Ta3Ru4Cu in No. 47 by PBEsol => frequency of the lowest Γ-point optical mode (negative values denote imaginary frequencies) 77.31 cm⁻¹
HfPdCu4 in No. 216 by r2SCAN+SOC => electronic density of states near the Fermi level (within about 0.2 eV) 0.443 states/eV per atom
MgScPt in No. 107 by PET-OMat-S (machine-learned potential) => bulk elastic modulus 78 GPa
CaSc2TiO6 in No. 148 by SevenNet-0 (machine-learned potential) => formation energy from the elements -3.3 eV per atom